Computed values

1. amorphous SiO2 with 4.1×10¹⁴ OH/cm², tricarbonyl(1,3-cyclohexadiene)ruthenium adsorbed on a full inhibitor layer of (dimethylamino)trimethylsilane (bound by SiMe3(NMe2) + H* → SiC3H9* + C2H7N; 2.8 per nm²), surface cell area 1.45 nm², p = 10 Pa: transition-state theory on rev-vdW-DF2//r²SCAN+rVV10 (remark: not checked against measurements; one patch of a glass that a learned potential made; the slab has a lower form; with estimated vibrations) base-10 logarithm of the equilibrium fractional coverage of the intact adsorbate at 250 °C, without reactions -10.7